First-principles data

crystal, space group, theory, result
Cd2STe, "P3m1, No. 156", PET-OMAD-S (machine-learned potential), atomic volume 29.3 A^3/atom
RuAl6, R-3, PET-MAD-S 1.6 (machine-learned potential), bulk elastic modulus 119 GPa